| Crystal | Case | Functional | Remark | TS Ru···F distance (bond cleavage) [Å] | net charge on the adsorbate at the saddle point (Bader partitioning) [e] | ZPE difference between transition state and initial state [eV] |
|---|---|---|---|---|---|---|
| RuF₅* dissociation to RuF₄* + F* on the Ru/Si termination of CsCl-type RuSi(110), Cl-precovered at 6.2 nm⁻² | 0.97 nm² cell | rev-vdW-DF2 | the saddle has no imaginary mode on a rigid slab; the surface itself rearranges; the search may have missed a lower arrangement of the layer | 2.77 | -2.22 | -0.01 |